DFT results

YZnNiGe2 (F222); r2SCAN; cell length a: 5.674 angstrom; b-axis lattice constant: 5.677 angstrom; c-axis length: 10.40 angstrom; theoretical density: 7.101 g cm⁻³; average nearest-neighbour interatomic distance: 2.561 angstrom; average distance d_avg from Ni to the 4 nearest atoms: 2.427 angstrom